Calculated properties

When orthorhombic VGaO3 (0 1 0) (space group Cmcm) (6.0 Å film) is calculated with DFT-PBEsol (remark: not the ground state), the net magnetic moment is 0.40 μB/atom. We ran DFT-PBEsol on tetragonal PrRh2Si2 (1 0 0) (space group I4/mmm) (6.1 Å film) and found that its net magnetic moment is 0.48 μB/atom. When monoclinic CoCu2 (0 0 1) (space group P2/m) (12.3 Å film) is calculated with DFT-HSE06, the net magnetic moment is 0.66 μB/atom. When tetragonal Fe4CoPt2Ni (1 1 0) (space group P4mm) (3.8 Å film) is calculated with DFT-r2SCAN, the net magnetic moment is 2.01 μB/atom. We ran DFT-PBEsol on tetragonal FeRhNi2 (space group I4/mmm) and found that its net magnetic moment is 1.23 μB/atom. We ran DFT-PBEsol on orthorhombic Fe5Pt4Ni (1 1 0) (space group Pmmm) (4.3 Å film) and found that its net magnetic moment is 1.82 μB/atom. When rhombohedral FeCo3Ni3 (11-20) (space group R3m) (4.9 Å film) is calculated with DFT-r2SCAN, the net magnetic moment is 1.61 μB/atom. We ran DFT-r2SCAN on a film, in (0001) orientation, of Co3Pd (about 8 Å thick) and found that its net magnetic moment is 1.50 μB/atom. When hollandite-type MnO2 (1 1 0) (6.9 Å film) is calculated with DFT-HSE06 (remark: not the ground state), the net magnetic moment is 1.00 μB/atom. When monoclinic Co2Cu5 (1 0 0) (space group C2/m) (4.1 Å film) is calculated with DFT-HSE06 (remark: doubtful: the cells may be in different spin or electronic states, so their differences needn't come from the stated change), the net magnetic moment is 0.55 μB/atom. We ran DFT-HSE06 on rhombohedral DyOF (0001) (6.3 Å film) and found that its net magnetic moment is 1.67 μB/atom. We ran PBEsol+U on the (001) surface of HoB12 (space group Fm-3m) (7.4 Å film) and found that its net magnetic moment is 0.32 μB/atom. When monoclinic CoTi2S4 (1 0 0) (space group C2/m) (16.4 Å film) is calculated with DFT-PBEsol, the net magnetic moment is 0.07 μB/atom. When a sheet of Ag2MoBr6 (space group R-3) (2 layers) is calculated with r²SCAN+rVV10, the net magnetic moment is 0.22 μB/atom. When hexagonal IrCo2 (space group P-6m2) is calculated with HISS (remark: not the ground state; doubtful: the run may have ended in a false, metastable or unconverged electronic or spin state), the net magnetic moment is 1.58 μB/atom. We ran DFT-PBEsol on Cs2Cu2CrTe4 (space group C2/m) and found that its net magnetic moment is 0.31 μB/atom. We ran PBEsol+SOC on monoclinic MnCoPt2Ni2 (space group P2/m) and found that its net magnetic moment is 1.15 μB/atom. We ran DFT-PBEsol on Ta2Mo3Fe (space group R-3m) and found that its net magnetic moment is 0.34 μB/atom. When alpha-Sr2CrO4 is calculated with DFT (LDA), the net magnetic moment is 0.27 μB/atom. When monoclinic Li2UBr6 (space group C2/m) is calculated with DFT-HSE06, the net magnetic moment is 0.22 μB/atom. When the (11-20) surface of BaTaRhO6 (space group P312) (5.3 Å film) is calculated with DFT (LDA), the net magnetic moment is 0.00 μB/atom. We ran BEEF-vdW on tetragonal Sc3CoZn2 (1 1 0) (space group P4/mmm) (6.8 Å film) and found that its net magnetic moment is 0.00 μB/atom. When a film, in (100) orientation, of Y4Al2O (about 11 Å thick (on the ordered crystal's own axes), with Er for the outermost Y) is calculated with DFT-PBEsol, the net magnetic moment is 0.27 μB/atom. When tetragonal Sr2CuGe2O7 (1 0 0) (space group P-42_1m) (4.1 Å film) is calculated with r²SCAN+D3(BJ), the net magnetic moment is 0.08 μB/atom.